Simulation summary

trigonal GdNdCs2S4 [P-3m1, trigonal]; r2SCAN+rVV10 shifted to the HSE06 gap; ordinary refractive index at 589 nm: 2.33; real part of the refractive index for E ∥ c at 589 nm: 2.24
trigonal TmPbRbCl6 [P312, trigonal]; r2SCAN+rVV10 shifted to the HSE06 gap; ordinary refractive index at 589 nm: 1.79; real part of the refractive index for E ∥ c at 589 nm: 1.74